DFT results

Task: estimate the r²SCAN result for a (120) slab of nickel gallium silicide Ni<sub>2</sub>GaSi<sub>3</sub> (C222<sub>1</sub>) (non-spin-polarized).
Answer: surface energy 1.4 J/m²

Q: What does r2SCAN+U give for the (001) surface of Mg3CdV4F16 (Cmmm)?
A: The surface energy is 0.9 J/m².

Task: estimate the r²SCAN result for a (0001) slab of potassium tungsten sulfide K<sub>8</sub>W<sub>3</sub>S<sub>7</sub> (R-3).
Answer: surface energy 0.1 J/m²

Task: estimate the r²SCAN result for Li<sub>2</sub>Ba<sub>2</sub>AsP(011) surface (Pmmn).
Answer: surface energy 0.6 J/m²

Task: estimate the r²SCAN result for a (110) slab of calcium scandium oxide Ca<sub>9</sub>Sc<sub>2</sub>O<sub>12</sub> (Cmcm).
Answer: surface energy 1.3 J/m²

Q: What does r²SCAN give for intermetallic Hf<sub>2</sub>W<sub>3</sub>Al(11-20) surface (R-3m)?
A: The surface energy is 2.6 J/m².

Q: What does r²SCAN give for a (10-12) slab of scandium gallium telluride Sc<sub>2</sub>GaTe (P6<sub>3</sub>/mmc)?
A: The surface energy is 1.0 J/m².

Q: What does r2SCAN+rVV10 give for a (110) slab of barium iridium germanide Ba<sub>3</sub>Ir<sub>4</sub>Ge<sub>16</sub> (I4/mmm)?
A: The surface energy is 1.0 J/m².

Q: What does r2SCAN+rVV10 give for a (100) slab of silver niobium sulfide Ag<sub>3</sub>NbS<sub>4</sub> (P-43m) (remark: may be polar)?
A: The surface energy is 0.6 J/m².

Task: estimate the r²SCAN result for a (10-11) slab of nickel palladium telluride NiPd<sub>2</sub>Te<sub>2</sub> (P321) (non-spin-polarized).
Answer: surface energy 0.5 J/m²

Task: estimate the r2SCAN+rVV10 result for SrCaTeSe(10-14) surface (R3m).
Answer: surface energy 0.5 J/m²

Q: What does r2SCAN+rVV10 give for the (101) surface of Cu2CdSnS4 (I-4)?
A: The surface energy is 0.6 J/m².

Q: What does r2SCAN+rVV10 give for a (21-30) slab of rubidium tungsten telluride RbW<sub>3</sub>Te<sub>3</sub> (P6<sub>3</sub>/m)?
A: The surface energy is 0.3 J/m².

Task: estimate the r²SCAN result for a (111) slab of indium aluminum nitride InAl<sub>3</sub>N<sub>4</sub> (P-43m) (remark: may be polar).
Answer: surface energy 3.0 J/m²

Task: estimate the r²SCAN result for a (10-10) slab of tantalum niobium carbide TaNbC<sub>2</sub> (P6<sub>3</sub>/mmc).
Answer: surface energy 2.5 J/m²

Task: estimate the r2SCAN+rVV10 result for the (310) surface of Gd5IrSb4 (I4/m).
Answer: surface energy 0.8 J/m²

Task: estimate the r²SCAN result for intermetallic CoAl<sub>3</sub>(110) surface (Pnma) (non-spin-polarized).
Answer: surface energy 1.6 J/m²

Task: estimate the r2SCAN+D4 result for the (102) surface of BiCu2SbSe2S2 (Pmn21).
Answer: surface energy 0.4 J/m²

Task: estimate the r²SCAN result for a (10-10) slab of lithium hafnium niobium oxide Li<sub>2</sub>HfNb<sub>6</sub>O<sub>11</sub> (P-3m1).
Answer: surface energy 1.4 J/m²

Task: estimate the r²SCAN result for the (13-2) surface of CuGa2O2(PO4) (C2/m).
Answer: surface energy 0.7 J/m²

Task: estimate the r²SCAN result for the (100) surface of LiScTe2 (Fd-3m).
Answer: surface energy 0.3 J/m²

Q: What does r²SCAN give for a (01-15) slab of scandium titanium carbide ScTi<sub>3</sub>C<sub>4</sub> (R-3m)?
A: The surface energy is 2.1 J/m².

Q: What does r²SCAN give for Zn<sub>8</sub>I<sub>2</sub>O<sub>15</sub>(10-10) surface (P-31m)?
A: The surface energy is 0.7 J/m².

Q: What does r²SCAN give for intermetallic Mn<sub>2</sub>FeAl(100) surface (Imm2)?
A: The surface energy is 1.9 J/m².